First-principles data

crystal & method & remark & result \\
\hline
a-Hf₀.₆Al₀.₄O₁.₈ on Si & r2SCAN with hybrid band edges & a learned potential made the glass; this method failed its lab check & electron injection barrier 1.325 eV; hole injection barrier 4.142 eV \\
amorphous Ho2O3 on Ge7Sn & dielectric-dependent PBE0 & a learned potential made the glass; this method failed its lab check; 4f levels left out & calculated dielectric film band gap (E_g) 5.244 eV \\